Calculations on niobium digermanide (I4/mmm) with optB88-vdW (remark: without LO-TO splitting) yield a top zone-centre optical mode of 201 1/cm. Calculations on CaYRu2Si2 (P4mm) with PET-OMat-S (machine-learned potential) yield a bulk modulus B0 of 81 GPa.